Simulation summary

We ran HSE06 (relaxed in HSE06) + transition-state theory with r2SCAN prefactors on H_i in a-In-Ga-Zn-O (In:Ga:Zn = 3:1:1) (average of all samples) (remark: a learned potential made the glass; the activation energy is too high, to judge by measurements) and found that its trap-limited defect diffusivity at 100 °C as log10(D in cm²/s), E$_F$ at the CBM, trapping in charge state -1 is -18.5, its trap-limited defect diffusivity at 200 °C as log10(D in cm²/s), E$_F$ at the CBM, trapping in charge state -1 is -14.8, its trap-limited defect diffusivity at 300 °C as log10(D in cm²/s), E$_F$ at the CBM, trapping in charge state -1 is -12.4 and its trap-limited defect diffusivity at 400 °C as log10(D in cm²/s), E$_F$ at the CBM, trapping in charge state -1 is -10.8.

We ran a collision-limit estimate on ωB97M(2)//PBE0-D3(BJ) on the gas-phase reaction AgCl(CO) → AgCl + CO (remark: not checked against measurements) and found that its log10 of the upper limit to the high-pressure-limit rate constant (s⁻¹) at 200 °C is 5.3, its log10 of the upper limit to the high-pressure-limit rate constant (s⁻¹) at 300 °C is 7.4 and its log10 of the upper limit to the high-pressure-limit rate constant (s⁻¹) at 400 °C is 8.9.

We ran LAK + Landauer transport on the Al-doped (10$\bar{1}$2)[1$\bar{2}$10] symmetric tilt grain boundary in hcp Ru (occupying Ru lattice sites, 1.46 solutes per nm²) (remark: the same calculation in r2SCAN missed its lab check on pure metals' clean boundaries; may not be converged) and found that its solute-induced increase in specific grain boundary resistance is 0.016 fΩ m², its RA product is 0.566 fΩ m², its mean electron reflection probability is 49.8 % and its area-normalised Landauer conductance, G/A is 0.8787 ×10¹⁵ S/m².

We ran r²SCAN on the O self-interstitial (O$_{\mathrm{i}}$) in IGZO in P2/m, #10 (Ga and Zn ordered in rows, charge -2, atom: O with 1 Ga at 1.87 Å, 3 Zn at 1.97 to 2.19 Å and 1 O at 2.42 Å, part of the defect) and found that its QTAIM atomic charge of O in the ground state is -1.28 e.

We ran r²SCAN on rock-salt tin antimonide (at the r2SCAN equilibrium geometry) (remark: without dispersion, so weakly bound layers or chains may lie too far apart) and found that its average Fermi velocity is 15.2 ×10⁵ m/s.

We ran DFT-LDA on ZB AlN containing 6.25% zinc and 2.08% molybdenum (cation basis) (fully relaxed, single Al$_{44}$Zn$_3$MoN$_{48}$ SQS) (remark: not checked against measurements) and found that its unit-cell parameter a is 4.361 Å.

When the vacancy-H pair (V$_{\mathrm{Si}}$–H$_{\mathrm{i}}$) in 4H-silicon carbide in P6$_3$mc, #186 (4H polytype, charge -2, spin 1/2, on the quasi-cubic site of Si, about C1 symmetry, nucleus: C with 3 Si at 1.78 to 1.79 Å, 3.39 Å from the atom with the most spin) is calculated with PBEsol on HSE06 geometries, the carbon-13 contact hyperfine coupling is 21.6 MHz, the anisotropic ¹³C HFC A$_{aniso}$ (A∥ = A$_{iso}$ + 2A_aniso) is 11.2 MHz and the ∫(ρ↑ − ρ↓) dV over the atom's Voronoi cell is 0.125 electrons.

When the reaction Ir(CH2CHCH2)2* + O* → Ir(CH2CHCH2)(CH2CHCH)* + OH* on Ir(111) is calculated with harmonic transition-state theory on rev-vdW-DF2 (remark: this method missed its lab check on barriers; the barrier may be far too high, as the path may not begin at the reactant's lowest pose), the common logarithm of the rate constant of the forward reaction in s⁻¹ per site, at 200 °C and unit coverages is 0.1, the common logarithm of the rate constant of the forward reaction in s⁻¹ per site, at 300 °C and unit coverages is 2.4, the common logarithm of the rate constant of the forward reaction in s⁻¹ per site, at 400 °C and unit coverages is 4.1 and the log10 of the reverse reaction rate per site in s⁻¹ at unit coverages and 300 °C is 1.6.

We ran harmonic transition-state theory on optB88-vdW//rev-vdW-DF2 on the bond-breaking step that turns adsorbed CH$_2$N into adsorbed HCN plus hydrogen adatom on Al/Ir-terminated IrAl(110) (remark: the same calculation in rev-vdW-DF2 missed its lab check on barriers) and found that its log10 of the forward rate coefficient in s⁻¹ at 200 °C is 1.3, its log10 of the forward rate coefficient in s⁻¹ at 300 °C is 3.4, its log10 of the forward rate coefficient in s⁻¹ at 400 °C is 4.9 and its log10 of the reverse reaction rate per site in s⁻¹ at unit coverages and 300 °C is 4.6.

We ran HSE on a Pd-for-Zr substitution (PdZr) in zirconia in Pca2$_1$, #29 (remark: less sure for a partly filled d or f shell; a charge may not be stable; the carriers may be the host's own; the host's gap may be too narrow) and found that its (+/2+) thermodynamic transition level above the valence band edge is 0.80 eV and its (+/2+) thermodynamic transition level below the conduction band edge is 4.73 eV.

When the band of the twist of CH2 bonded to two C (one mode per cell) at the reacting site after the step O-H* + Si(nPr)Cl3 → O-Si(nPr)Cl2* + HCl on a-SiO$_2$ surface at a coverage of 4.1 OH/nm² (1.5 nm² surface cell) is calculated with GGA-PBEsol (remark: not checked against measurements; one small patch, and a learned potential made the glass; the product may have lower forms; rough, from few k-points), the per-cell infrared absorption intensity summed over x and y in the surface plane is 0.1 km/mol.

When a F-for-O substitution (FO) in C-type scandium oxide (energetically preferred configuration in each charge state) is calculated with DD-r2SCAN (remark: not checked against measurements), the charge-state +1 relaxation volume, Fermi level pinned to the valence band edge is 1.1 Å3, the relaxation volume in charge state +1 with the Fermi level at the conduction band minimum is 2.4 Å3, the minimum dE_f/dε over defect orientations for biaxial tensile strain in the (001) plane, q = +1, E$_F$ at the VBM is -17 meV/%, the (dE_f/dε_∥)_max over orientations, (001) biaxial strain, tension positive, q = +1, E$_F$ = E$_{VBM}$ is -7 meV/%, the strain derivative of the defect formation energy for uniaxial stress along [110] (tensile strain positive), charge state +1, E$_F$ at the VBM, minimum over defect orientations is -10 meV/% and the max. dE_f/dε over orientations (uniaxial stress ∥ [110], tensile ε > 0, q = +1, E$_F$ = E$_{VBM}$) is 5 meV/%.

We ran RPBE//rev-vdW-DF2 on the elementary step Mo(cyclo[CCHCHCHCHCH])(ads) → Mo(ads) + cyclo[CCHCHCHCHCH](ads) on the Mo(321) surface (remark: the barrier may be far too high, as the path may not begin at the reactant's lowest pose) and found that its reaction barrier measured from the adsorbed reactant is 1.55 eV.

We ran scalar-relativistic ωB97M-V on the indium–iodine neutral-atom pair in isolation (state: lowest found, energy reference: free atoms) (remark: not checked against measurements) and found that its pair potential V(r) at r = 0.8 Å is 743.9 eV, its pair potential V(r) at r = 0.9 Å is 475.3 eV, its pair potential V(r) at r = 1 Å is 301.4 eV, its pair potential V(r) at r = 1.1 Å is 192.5 eV, its pair potential V(r) at r = 1.2 Å is 124.8 eV and its pair potential V(r) at r = 1.3 Å is 82.18 eV.

We ran HSE06-D3(BJ)//r2SCAN+rVV10 with a ωB97M-V cluster correction on the etch step (*Si)(*SiH)2Si(OH) + H2O(g) + NH3(g) → (*Si)(*SiH)Si(OH)2 + *SiH2 + NH3(g) (H2O breaking the Si-Si chain bond, with NH3 as the proton's relay) on Si(110) surface with each topmost Si atom bonded to one H atom (cell area 1.25 nm²) (remark: not checked against measurements) and found that its co-adsorption energy of the two reactant molecules (negative if bound) is -0.84 eV, its E$_{rxn}$ (non-interacting products minus non-interacting reactants) is 0.10 eV, its energy of reaction from infinitely separated reactants to surface-bound products prior to desorption is -0.39 eV and its desorption energy of the gas-phase product is 0.49 eV.

When the reactant complex of the gas-phase oxygen transfer Ir(MeCp) + N2O → IrO(MeCp) + N2 (on the triplet surface) is calculated with ωB97X-D3(BJ), the nitrogen–oxygen distance for the bond that the reaction cleaves is 1.21 Å, the Mayer bond order (MBO) of the N–O bond cleaved during the reaction is 1.68, the Ir-O bond distance (bond that forms during the reaction) is 4.09 Å and the Ir-O Mayer bond order (bond formed by the reaction) is 0.08.

When Ni on Y's site in YAl3N4 in Cm (an ordered alloy) is calculated with r2SCAN with HSE06 band edges (remark: a charge may not be stable; the carriers may be the host's own; this method missed its lab check), the most positive stable charge is 4 e.

When copper dialuminide(211) surface in I4/mcm, #140 (outer planes as cut: Al/Cu/Cu/Al at depths of 0.0/0.2/1.4/1.6 Å, axes: 6.0 × 6.0 × 4.9 Å) is calculated with rev-vdW-DF2 (remark: not checked against measurements; the surface reconstructs far from this termination), the γ$_{surf}$ (at mid-range chemical potentials) is 1.7 J m⁻², the γ$_{surf}$ (Al-poor limit) is 1.7 J m⁻² and the γ$_{surf}$ (Al-rich limit) is 1.7 J m⁻².

When Hg in R-3m (r2SCAN structure) is calculated with r²SCAN (remark: the lattice has imaginary phonons at 295 K in one or more functionals), the average Fermi velocity is 14.4 ×10⁵ m/s.

When gaseous HfF (name: hafnium monofluoride) is calculated with ωB97X-D3(BJ), the Hirshfeld partial charge on hafnium is 0.26 e, the Hirshfeld partial charge on fluorine is -0.26 e, the spin population (Hirshfeld) of the hafnium atom is 1.00 and the spin population (Hirshfeld) of the fluorine atom is 0.00.

When the reaction B-O + HF → B-F + H-O of one molecule with one B-O bond in BSG (Si$_{30}$B$_8$O$_{72}$, B:Si = 4:15) (at a representative 1.36 Å B–O bond, attacked B coordinated by 3 O, leaving O by 1 B and 1 Si, B–O–Si angle 145°) is calculated with PBE0-D3(BJ) on r2SCAN+rVV10 geometries (remark: the same calculation in r2SCAN+rVV10 missed its lab check on reaction energies; the glass is a bond-switching model; the attacked bond doesn't fully break), the E(product) − E(empty glass) − E(free molecule) is -0.02 eV.

We ran B3LYP-D4/C-PCM on the second transition state in the aqueous cleavage of the Si-O bond of Si(OH)2F-OSiH3 (a cluster model of SiO2) by water (helped by H2PO4⁻) (3 further explicit waters, etchant at 1 mol/L, associative path; at this point: H transfer) and found that its Si(central)–O(leaving) bond length is 1.663 Å and its imaginary-mode frequency ν$_i$ (magnitude) is 586 cm^-1.

When the reaction Mo(NtBu)2(NMe2)2 → Mo(NtBu)(NMe2)2* + NtBu* (Mo(NtBu)2(NMe2)2 = bis(tert-butylimido)bis(dimethylamido)molybdenum) at a full inhibitor layer of acetylacetone (enol) (bound by Hacac → C5H7O2* + ½ H2; 2.7 per nm²), less one molecule per cell, on clean W(110) (surface cell area 1.48 nm²) is calculated with r2SCAN+rVV10 (remark: the inhibitors move aside, over an unknown barrier), the Mo–N distance between the reacting atoms in the transition state is 2.33 Å, the Mo–W distance between the reacting atoms in the transition state is 3.21 Å and the N–W distance between the reacting atoms in the transition state is 2.19 Å.

We ran DD-RSH-CAM on a Ce-for-Al substitution (CeAl) in alpha-alumina in R$\bar{3}$c, #167 (remark: not checked against measurements) and found that its zero-phonon line for hole capture in charge state 0 is 5.13 eV, its lattice relaxation energy for hole capture by the 0 charge state is 1.16 eV, its average phonon energy for hole capture in charge state 0 is 93 meV, its lower limit on the Huang–Rhys factor for hole capture by a center of charge 0 is 12.5, its classical barrier for nonradiative hole capture in charge state 0 is 3.40 eV and its emission peak energy for radiative hole capture in charge state 0 is 3.97 eV.